Calculated properties

| Compound | Space group | System | Functional | Remark | Result | measured |
|---|---|---|---|---|---|---|
| titanium oxide TiO2 | #62 | (001) facet, 13.5 Å thick | r²SCAN | - | γ_surf 0.86 J/m^2 | TiO2 (rutile, P42/mnm): mean surface energy 2.2 J/m² (calorimetry) |
| PtCuAl2 intermetallic | #4 | (001) facet, 14.5 Å thick | PET-MAD-S 1.6 (machine-learned potential) | - | γ_surf 1.43 J/m^2 | - |
| indium aluminum nitride InAl3N4 | #156 | (11-20) facet, 8.0 Å thick | GGA-PBEsol | - | valence band maximum below the vacuum level 5.39 eV | - |
| GeSi3C4 | #156 | N_C (site 4 of 4), site fraction 1/16 | PET-OMAD-S (machine-learned potential) | - | ΔE_sub -1.23 eV | - |
| cesium indium arsenide Cs6InAs3 | #11 | - | MACE-MPA-0+D3(BJ) (machine-learned potential) | - | formation energy -0.42 eV per atom | - |
| Hf3TiC2N2 | P4mm | (110) surface, 9.1 Å film | GGA-PBE | - | work function 3.03 eV | - |
| tin cadmium selenide SnCdSe2 | #123 | Ga_Cd, site fraction 1/8 | TPSS | - | mean density of states in a window of roughly ±0.4 eV centred on EF 0.192 states/eV per atom | - |
| NaAg3Li4S4 | P-43m | Pb substituting for Li (site 1 of 2), 25% Pb | GGA-PBEsol | - | computed largest gap near EF 1.163 eV; computed HOMO-LUMO gap 0.000 eV | - |
| gadolinium antimonide GdSb | #225 | (001) facet, 15.3 Å thick | LDA | - | computed bandgap 0.00 eV | - |
| tantalum selenide TaSe2 | - | ultrathin sheet | GGA-PBEsol | doubtful | mean density of states in a window of roughly ±0.4 eV centred on EF 0.647 states/eV per atom | - |
| In2SiGeO7 | Cm | - | LDA | - | computed bandgap 2.42 eV | - |
| cobalt copper silicide CoCuSi2 | - | (010) surface slab, thickness: approx. 11 Å, indexing: ordered cell, substitution: Li for outermost Cu | r²SCAN | - | mean density of states in a window of roughly ±0.2 eV centred on EF 0.379 states/eV per atom | - |
| Li4NH | #88 | (001) facet, 7.4 Å thick | LDA | - | computed smallest direct gap 1.167 eV | - |
| titanium silicide TiSi2 | - | (010) surface slab, ≈10 Å thick, Si → Ge substitution at the outermost Si sites | GGA-PBE | - | mean nearest-neighbor separation 2.534 Å; height difference Δz between the highest and lowest atoms 9.693 Å; distance from a substituent to the closest unsubstituted atom of the slab 2.571 Å | - |
| HfTi5N6 | P2/m | - | revPBE | - | mean density of states in a window of roughly ±0.4 eV centred on EF 0.396 states/eV per atom | - |
| Ir2RhCo9 | P-62m | - | PET-OMat-S (machine-learned potential) | - | isotropic shear modulus μ (Hill approximation) 107.8 GPa; VRH Young's modulus 273.8 GPa; largest normal-mode wavenumber at the simulation cell's Brillouin-zone center 278.3 1/cm; formation energy referenced to the P-6m2 phases of IrCo3 and RhCo3 -4.459 meV per atom; νH 0.270; longitudinal sound velocity vl (polycrystalline) 5.398 km/s | - |